Computed values

fifth transition state in the aqueous cleavage of the Si-N bond of Si(NH2)2(OH)-N(SiH3)2 (a cluster model of silicon nitride) by acid hydrolysis with H3O⁺, 3 further explicit waters, etchant at 1 mol/L, associative path; at this point: Si-N breaks / ωB97M-V/SMD//B3LYP-D4 / Si-N Wiberg bond order (bond to the leaving group): 0.13 / intrinsic atomic orbital charge on the central Si: 1.81 e / intrinsic atomic orbital charge on the leaving N: -1.14 e